Computed values

Q: What does EAM (force field) give for TiCo$_{4}$Ag$_{3}$ (space group I4/mmm, no. 139) (remark: without LO-TO splitting)?
A: The highest optical phonon frequency at Γ is 279 cm-1.

Q: What does DFT-PBEsol give for cubic ThO$_{2}$ (-2.25% uniaxial strain along [111], other dimensions held)?
A: The strain energy E$_{s}$ is 7.779 meV per atom and the applied uniaxial stress (σ > 0 for tension) is -7.528 GPa.

Task: estimate the LC-ωPBE result for Au2GeSSe2 (space group Cmc21) (remark: doubtful: it relaxed to a cell whose proportions differ from the given one's by over 8%).
Answer: calculated energy gap 6.47 eV

Q: What does PET-OMat-S+D3(BJ) (machine-learned potential) give for In2GaAlAs4 (space group P-4m2) (remark: without LO-TO splitting)?
A: The highest optical phonon frequency at Γ is 353 cm-1.